Calculated properties

Within r²SCAN, Sc substituting for Ti in MgTiCu4In2 (space group P4/mmm) (1 in 4) is found to have a substitution energy of -0.7 eV.

Mg substituting for Ag in Ag2CdSiS4 (space group Pmn21) (1 in 8) was studied in HSE06 (remark: doubtful: it includes the strain energy of another functional's geometry), where its substitution energy equals -0.5 eV.

Within BLYP, the O_{N} defect (next to 2 Al, 1 Ga and 1 In) in InGaAl3N5 (space group No. 8) (1 out of 15) (remark: doubtful: it includes the strain energy of another functional's geometry) is found to have a substitution energy of -1.5 eV.

The Cd_{In} defect (8-fold site) in Y3In4 (space group No. 148) (1 out of 16) was studied in r²SCAN, where its substitution energy equals 0.4 eV.

Within PET-OMat-S (machine-learned potential), the Re_{Ta} defect (site 2 of 2) in 6R-tantalum diselenide (space group No. 160) (1 out of 8) (remark: doubtful: it includes the strain energy of another functional's geometry) is found to have a substitution energy of 1.1 eV.

Cl substituting for Te (site 2 of 2) in Cd4STe3 (space group Pmm2) (1 in 12) was studied in PET-OMAD-S+D3(BJ) (machine-learned potential), where its substitution energy equals -0.5 eV.

Ge substituting for C (4-fold site) in CaC2-III (space group C2/m) (1 in 48) was studied in PBEsol, where its substitution energy equals 2.1 eV.

The Mg_{Zn} defect in stannite-type Cu2ZnGeTe4 (1 out of 4) was studied in vdW-DF2 (remark: doubtful: it includes the strain energy of another functional's geometry), where its substitution energy equals -1.0 eV.

Within r²SCAN, the Mn_{Al} defect (site 1 of 2) in Al4Zr2C5 (space group No. 166) (1 out of 12) is found to have a substitution energy of 1.0 eV.

The Co_{Ir} defect in Ca4Ir (space group No. 221) (1 out of 8) was studied in r²SCAN, where its substitution energy equals 2.1 eV.

The Br_{S} defect in Sc4NS (space group No. 12) (1 out of 6) was studied in r²SCAN, where its substitution energy equals 2.6 eV.

Within PBEsol, Hf substituting for Ti in Ti2TaCo3 (space group P4/mmm) (1 in 8) is found to have a substitution energy of 0.5 eV.

Within optB86b-vdW, the Bi_{Te} defect (site 1 of 2) in In4Te2SeS (space group No. 160) (1 out of 8) (remark: doubtful: it includes the strain energy of another functional's geometry) is found to have a substitution energy of 1.3 eV.

Within r2SCAN+SOC, the Cl_{Se} defect (next to 4 Ca) in BaCa2MgSe4 (space group No. 63) (1 out of 16) (remark: doubtful: it includes the strain energy of another functional's geometry) is found to have a substitution energy of 0.4 eV.

The Al_{Si} defect (site 1 of 3) in ZrTi2Pt3Si3 (space group No. 156) (1 out of 12) was studied in BEEF-vdW, where its substitution energy equals 0.5 eV.

Within MS-PBEl, the Pt_{Hf} defect in rock salt hafnium nitride (1 out of 16) (remark: doubtful: it includes the strain energy of another functional's geometry) is found to have a substitution energy of 5.2 eV.

The Bi_{Se} defect in Cd3Se2Te (space group No. 44) (1 out of 10) was studied in r²SCAN, where its substitution energy equals 2.7 eV.

The Cs_{Ba} defect in BaCu2O2 (space group No. 141) (1 out of 6) was studied in SCAN+rVV10 (remark: doubtful: it includes the strain energy of another functional's geometry), where its substitution energy equals 3.0 eV.

Within r²SCAN, the Mo_{V} defect (15-fold site) in V6Cr7 (space group No. 166) (1 out of 24) is found to have a substitution energy of 0.0 eV.

The Ti_{Mg} defect in magnesium metasilicate perovskite (1 out of 8) was studied in r²SCAN, where its substitution energy equals 2.2 eV.

The Be_{Zn} defect in Ag2ZnSiO4 (space group No. 7) (1 out of 4) was studied in PBEsol, where its substitution energy equals -2.5 eV.

Within TPSS, the Pb_{In} defect (site 3 of 5) in In5Ga2P7 (space group No. 1) (1 out of 10) (remark: doubtful: it includes the strain energy of another functional's geometry) is found to have a substitution energy of 1.5 eV.

Pb substituting for Ga in Al3GaSb3As (space group R3m) (1 in 4) was studied in r²SCAN, where its substitution energy equals 1.2 eV.

Within r2SCAN+SOC, Hf substituting for Sc (next to 4 Cu, 7 Ga and 4 Sc) in Sc3Cu2Ga3 (space group Cmcm) (1 in 18) (remark: doubtful: it includes the strain energy of another functional's geometry) is found to have a substitution energy of 0.4 eV.